DFT results

Mo4MgAl19 (P1), pair in the middle configuration | DFT (r2SCAN) | shortest distance between the two Mg atoms: 3.912 Å